Calculated properties

Rb2UI6 (rubidium uranium iodide) (P21/c, monoclinic) was studied in r2SCAN+U, where its shortest U–I distance equals 3.01 Å and its shortest Rb–I distance equals 3.71 Å. CaPu2I6 (calcium plutonium iodide) (C2/m, monoclinic) was studied in r2SCAN+rVV10, where its shortest Ca–I distance equals 3.13 Å and its shortest Pu–I distance equals 3.18 Å.